Task: estimate the r2SCAN meta-GGA result for Ti3MoSi2 in P-3m1 (on the lattice of Ti3MoAl2).
Answer: ρλ figure of merit for c-axis transport 10.29 10⁻¹⁶ Ω m²